First-principles data

Compound & Symmetry & Case & Functional & Remark & Formation energy E$_{f}$ [eV] \\
\hline
LiAgTa$_{2}$Te$_{6}$ & C2/m & neutral vacant Te site (Va$_{\mathrm{Te}}$) (next to 2 Li, 3 Ta and 7 Te), 30-atom supercell, elemental reference states & DFT-PBEsol & - & 1.86 \\
Pd2Si & Pnma & neutral Pd-on-Si antisite, 24-atom cell, Pd-rich & DFT-PBE & doubtful: it includes the strain energy of another functional's geometry & 0.59 \\
alpha-Al2O3 & R-3c & neutral Al vacancy, 40-atom cell, O-rich & LAK & doubtful: it includes the strain energy of another functional's geometry & 4.29 \\
LiOH & P4/nmm & neutral H interstitial, 48-atom cell, from the pure elements & optB86b-vdW & doubtful: it includes the strain energy of another functional's geometry & 2.60 \\
Pt & Fm-3m & neutral Pt interstitial, 27-atom cell, from the pure elements & DFT-PBE & - & 7.62 \\
Ta & Im-3m & neutral Ta interstitial, 32-atom cell, from the pure elements & DFT-PBEsol & doubtful & 7.10 \\
HgCd$_{3}$S$_{3}$Se & P3m1 & neutral vacant Cd site (Va$_{\mathrm{Cd}}$) (next to 4 S), 32-atom supercell, elemental reference states & DFT-r2SCAN & - & 4.25 \\
AlB$_{2}$P$_{3}$ & P3m1 & neutral vacant Al site (Va$_{\mathrm{Al}}$), 24-atom supercell, elemental reference states & PET-OMat-S+D3(BJ) (machine-learned potential) & - & 1.22 \\
WMo$_{3}$S$_{8}$ & Pmm2 & neutral W-on-Mo antisite (W$_{\mathrm{Mo}}$) (site 1 of 3), 24-atom supercell, elemental reference states & SevenNet-l3i5+D3(BJ) (machine-learned potential) & - & 0.09 \\
PbCdSe2 & P3m1 & neutral Se vacancy (site 2 of 4), 32-atom cell, from the pure elements & rev-vdW-DF2 & - & 2.29 \\
BiCuSeO & P4/nmm & neutral vacant Cu site (Va$_{\mathrm{Cu}}$), 32-atom supercell, elemental reference states & SevenNet-0 (machine-learned potential) & - & -0.31 \\
zinc blende gallium arsenide & F$\bar{4}$3m & neutral Ga self-interstitial (Ga$_{\mathrm{i}}$), supercell size: 32 atoms, chemical potential limit: As-rich & DFT-r2SCAN & doubtful: it includes the strain energy of another functional's geometry & 4.04 \\
Cd1 Sb2 Zr1 & P3m1 & neutral antimony self-interstitial, 36-atom cell, from the pure elements & PET-OMat-S+D3(BJ) (machine-learned potential) & - & 0.22 \\
ZnCo2S4 & Fd-3m & neutral S vacancy, 28-atom cell, from the pure elements & DFT-PBEsol & - & 2.45 \\
VCoSi & I$\bar{4}$m2 & neutral vanadium-on-Co antisite, 24-atom supercell, -1% in-plane biaxial strain, (001)-oriented in the ordered crystal's frame, pure-element reservoirs & DFT-PBEsol & - & 4.50 \\
lithium tetrabromoaluminate & Cmmm & neutral Li-on-Al antisite (Li$_{\mathrm{Al}}$), 48-atom supercell, elemental reference states & revPBE & doubtful: it includes the strain energy of another functional's geometry & 2.28 \\
pyrite-type silicon diphosphide & - & neutral vacant P site (Va$_{\mathrm{P}}$), supercell size: 24 atoms, chemical potential limit: P-rich & DFT-PBEsol & - & 2.04 \\
SrHfRu$_{2}$Si$_{2}$ & P4mm & neutral Si-on-Ru antisite (Si$_{\mathrm{Ru}}$), 24-atom supercell, elemental reference states & DFT-PBEsol & doubtful: it includes the strain energy of another functional's geometry & 1.35 \\
Ga$_{5}$AlP$_{3}$As$_{3}$ & P1 & neutral vacant P site (Va$_{\mathrm{P}}$) (site 2 of 3), 36-atom supercell, elemental reference states & DFT-PBE & doubtful: it includes the strain energy of another functional's geometry & 3.00 \\
Ti$_{3}$Pt$_{2}$Pd$_{3}$Si$_{8}$ & Pm & neutral vacant Si site (Va$_{\mathrm{Si}}$) (next to 3 Pd, 2 Pt, 5 Si and 3 Ti), 32-atom supercell, elemental reference states & PET-MAD-S 1.6 (machine-learned potential) & - & 0.63 \\
Mg3CdZn2O6 & P3m1 & neutral Cd-on-Zn antisite (site 1 of 2), 36-atom cell, from the pure elements & r2SCAN+D3(BJ) & doubtful: it includes the strain energy of another functional's geometry & 1.05 \\
Sr$_{3}$CaSi$_{8}$ & R32 & neutral vacant Si site (Va$_{\mathrm{Si}}$) (site 1 of 2), 24-atom supercell, elemental reference states & DFT-PBE & - & 1.10 \\
CdHgTe$_{2}$ & P3m1 & neutral H in an interstitial position (H$_{\mathrm{i}}$), 36-atom supercell, elemental reference states & DFT-PBEsol & doubtful & 1.24 \\
Cr3Si-type Nb$_{3}$Pt & - & neutral Nb-on-Pt antisite (Nb$_{\mathrm{Pt}}$), supercell size: 32 atoms, chemical potential limit: Pt-rich & DFT-PBE & doubtful: it includes the strain energy of another functional's geometry & 2.13 \\
NbSi$_{2}$C$_{3}$ & P3m1 & neutral Nb self-interstitial (Nb$_{\mathrm{i}}$), 24-atom supercell, elemental reference states & revPBE & doubtful: it includes the strain energy of another functional's geometry & 5.10 \\
Al2PAs & Cm & neutral As vacancy (site 3 of 3), 48-atom cell, from the pure elements & DFT (LDA) & doubtful: it includes the strain energy of another functional's geometry & 4.06 \\
Zr$_{6}$CN$_{5}$ & P2/m & neutral C-on-N antisite (C$_{\mathrm{N}}$) (site 2 of 3), 24-atom supercell, elemental reference states & DFT-PBEsol & - & 1.85 \\
HfZrSe$_{2}$Te$_{2}$ & P3m1 & neutral Zr-on-Hf antisite (Zr$_{\mathrm{Hf}}$), 24-atom supercell, elemental reference states & PET-OMat-S (machine-learned potential) & doubtful: it includes the strain energy of another functional's geometry & -0.11 \\
Mg$_{2}$SnGeO$_{6}$ & R3 & neutral Mg-on-Ge antisite (Mg$_{\mathrm{Ge}}$), 40-atom supercell, elemental reference states & MACE-MPA-0 (machine-learned potential) & - & 1.33 \\
MnFeCo$_{3}$Ni$_{3}$ & R$\bar{3}$m & neutral Fe-on-Mn antisite (Fe$_{\mathrm{Mn}}$), 32-atom supercell, elemental reference states & SevenNet-0 (machine-learned potential) & - & 0.01 \\
InGaAlAs$_{3}$ & Imm2 & neutral vacant Ga site (Va$_{\mathrm{Ga}}$), 30-atom supercell, elemental reference states & PBE+D3 & doubtful: it includes the strain energy of another functional's geometry & 3.19 \\
lithium gallium telluride & P$\bar{4}$m2 & neutral vacant Ga site (Va$_{\mathrm{Ga}}$), 32-atom supercell, elemental reference states & MACE-MPA-0 (machine-learned potential) & - & 2.79 \\